DFT results

rev-vdW-DF2 gives the band of the O-C stretch of CH3 bonded to O (mixed with the rock of CH3 bonded to O; one mode per cell) at the reacting site after the step Si-H* + Hf(MeCp)2Me(OMe) → Si-Hf(MeCp)2(OMe)* + CH4 on hydrogen-terminated silicon (100)-(2×1) with one hydrogen atom at each end of every dimer (1.2 nm² surface cell) (remark: the product may have lower forms) an ω_harm of 1130 cm^-1.
rev-vdW-DF2 gives the band of the bend of OH bonded to Si (mixed with the Si-O stretch of OH bonded to Si; the lower in wavenumber of 2 such; 3 modes per cell) at the reacting site after the step O-H* + Hf(OiPr)4 → O-Hf(OiPr)3* + iPrOH on α-cristobalite SiO2(101) with 4.9 single silanols per nm² (1.6 nm² cell) (remark: such values missed their lab check in r2SCAN+rVV10; the product may have lower forms) an intensity-weighted average harmonic wavenumber of 869 cm^-1.
rev-vdW-DF2 gives the band of the Hf-O stretch of O bonded to three Hf and Si (one mode per cell) at the reacting site after the step O-H* + Si(nPr)Cl3 → O-Si(nPr)Cl2* + HCl on hydroxylated monoclinic HfO2(-111), with 2.3 terminal OH and 2.3 bridging OH per nm² (1.3 nm² cell) (remark: such values missed their lab check in r2SCAN+rVV10; the product may have lower forms; less sure, as it couples to atoms that were held) an ω_harm of 437 cm^-1.
rev-vdW-DF2 predicts that the band of the Si-N stretch of N bonded to two C and Si (one mode per cell) at the reacting site before the step O-H* + O-SiMe2(NMe2)* → (O)2SiMe2* + HNMe2 (earlier: SiMe2(NMe2)2 binds at O-H and loses NMe2 as HNMe2) on hydroxyl-covered (0001) face of alpha-Al2O3 with 15.3 bridged OH groups/nm² (1.4 nm² surface cell) (remark: such values missed their lab check in r2SCAN+rVV10; less sure, as it couples to atoms that were held) has an ω_harm of 598 cm^-1.
r²SCAN+rVV10 predicts that a gain peak (mostly the C-H stretch of CH bonded to two C and Ru) in the infrared difference spectrum (after less before, reacting groups only, field normal to the surface, 20 cm-1 line width) of the step RuCp2 → Ru(C5H5)* + C5H5* on bare tungsten (110) substrate (1.1 nm² surface cell) (remark: such values missed their lab check in r2SCAN+rVV10; the product may have lower forms) has an ω_harm of 3237 cm^-1.
PBEsol predicts that the band of the Hf-O stretch of O bonded to Hf and Zr (one mode per cell) at the reacting site before the step O-HfCl3* + H2O → O-HfCl2(OH)* + HCl (earlier: HfCl4 binds at O-H and loses Cl as HCl) on hydroxylated (-111)-oriented monoclinic ZrO2 surface with 4.5 × 10¹⁴ bridging OH/cm² (1.3 nm² surface cell) (remark: such values missed their lab check in r2SCAN+rVV10) has an ω_harm of 722 cm^-1.
rev-vdW-DF2 gives the band of the skeletal bend at CH bonded to two C and Ru (mixed with the Ru-C stretch of CH bonded to two C and Ru; the lower in wavenumber of 2 such; 2 modes per cell) at the reacting site before the step C5H5* + H* → CpH (earlier: CpH dissociates at a bond to H) on bare ruthenium (0001) substrate (1.0 nm² surface cell) (remark: such values missed their lab check in r2SCAN+rVV10) an intensity-weighted average harmonic wavenumber of 590 cm^-1.
rev-vdW-DF2 predicts that the band of the rock of CH3 bonded to N (the higher in wavenumber of 2 such; one mode per cell) at the reacting site after the step SiMe3(NMe2) → SiMe3* + NMe2* on bare InP(110) (1.5 nm² cell) (remark: the product may have lower forms) has an ω_harm of 1207 cm^-1.
r2SCAN gives a missing lanthanum atom neighboring substitutional nitrogen on the oxygen site in hexagonal La2O3 (charge +2, at a 4-fold site of O, C1 symmetry, local vibrational mode: the 3rd highest of 3) (remark: its lab check passed, but had no case like this) a harmonic vibrational wavenumber of 829 cm^-1 and a harmonic vibrational frequency with the defect's ¹⁴N replaced by ¹⁵N of 824 cm^-1.
r2SCAN gives vanadium (V, which isn't a vacancy) on Si's site next to interstitial C in 4H-SiC (P63mc) (4H polytype, charge +2, Cs symmetry, local vibrational mode: the 3rd highest of 3 found about its light atoms, mostly of atoms other than the defect's C, in a phonon gap) (remark: its lab check passed, but had no case like this; further local modes may be missing) a harmonic vibrational wavenumber of 646 cm^-1 and a vibrational frequency in the harmonic approximation with the defect's C labelled as ¹³C rather than ¹²C of 645 cm^-1.
rev-vdW-DF2 gives the band of the bend of OH bonded to Ga and In (the lower in wavenumber of 2 such; one mode per cell) at the reacting site before the step O-MoO2Cl* + H2O → O-MoO2(OH)* + HCl (earlier: MoO2Cl2 binds at O-H and loses Cl as HCl) on a-InGaZnO4 (6.9 OH/nm²) (1.2 nm² surface cell) (remark: such values missed their lab check in r2SCAN+rVV10; one small patch, and a learned potential made the glass) an ω_harm of 667 cm^-1.
r²SCAN+rVV10 gives the band of the twist of CH2 bonded to C and three Mo (mixed with the rock of CH3 bonded to C; antisymmetric deformation of CH3 bonded to C; one mode per cell) at the reacting site before the step Et* + H* → C2H6 (earlier: C2H6 dissociates at a bond to H) on bare molybdenum (110) substrate (1.1 nm² surface cell) (remark: such values missed their lab check in r2SCAN+rVV10) an ω_harm of 1164 cm^-1 and a harmonic vibrational frequency upon H-to-D isotopic substitution of 897 cm^-1.